[ωB97X-D3(BJ)] CrO2Cl2 + SiH2Cl2 → CrO(SiH2ClO)Cl3 (addition, gas phase): atomic charge of Cr in the first reactant from Hirshfeld population analysis = 0.70 e, second reactant's reacting Si–Cl bond length = 2.04 angstrom, Mayer bond index for the Si-Cl bond that reacts in the second reactant = 1.18, silicon partial charge in reactant 2 (Hirshfeld scheme) = 0.35 e